| crystal | system | functional | remark | result |
|---|---|---|---|---|
| reaction RuCp2* + H* → Ru(Cp)* + CpH* on Ru(0001) | - | harmonic transition-state theory on rev-vdW-DF2 | this method missed its lab check on barriers; the path may rise further; only an estimate, as no saddle converged | log10 of the forward rate constant in s⁻¹ at 200 °C, per site at unit coverages 1.7; log10 of the forward rate constant in s⁻¹ at 300 °C, per site at unit coverages 3.5; log10 of the forward rate constant in s⁻¹ at 400 °C, per site at unit coverages 4.8; base-10 logarithm of the per-site reverse rate constant in s⁻¹ at 300 °C and unit coverages -10.0 |
| CH3CCC(CH3)O(ads) → CH3CCCCH3(ads) + O(ads) on the Mo(110) surface | - | harmonic transition-state theory on r²SCAN+rVV10//rev-vdW-DF2 | the same calculation in rev-vdW-DF2 missed its lab check on barriers | base-10 logarithm of the forward reaction rate constant in s⁻¹ at 200 °C 10.5; base-10 logarithm of the forward reaction rate constant in s⁻¹ at 300 °C 11.0; base-10 logarithm of the forward reaction rate constant in s⁻¹ at 400 °C 11.3; base-10 logarithm of the per-site reverse rate constant in s⁻¹ at 300 °C and unit coverages -2.8; log10 of the probability of reaction per surface impingement from the gas at 300 °C 0.0 |
| the reaction Rh(EtCp)(cod)* → Rh(cod)* + (EtCp)* on Rh(211) | cod: 1,5-cyclooctadiene | harmonic transition-state theory on optB88-vdW//rev-vdW-DF2 | the same calculation in rev-vdW-DF2 missed its lab check on barriers; the barrier may be far too high, as the path may not begin at the reactant's lowest pose | base-10 logarithm of the forward reaction rate constant in s⁻¹ at 200 °C 8.6; base-10 logarithm of the forward reaction rate constant in s⁻¹ at 300 °C 9.4; base-10 logarithm of the forward reaction rate constant in s⁻¹ at 400 °C 10.0; base-10 logarithm of the per-site reverse rate constant in s⁻¹ at 300 °C and unit coverages -6.4; log10 of the probability of reaction per surface impingement from the gas at 300 °C 0.0 |